DFT results

Calculations on C26H22Bi2Br6S4 (space group #2) with r2SCAN+rVV10 yield a number of electrons in occupied 3p states per S atom of 4.0, a number of electrons in occupied 4p states per Br atom of 5.4 and an occupied Br 4p band center relative to the valence band maximum of -2.24 eV.
With r²SCAN, we obtain for CrMnNbTe4 (space group #8) a bulk modulus B_0 of 45 GPa.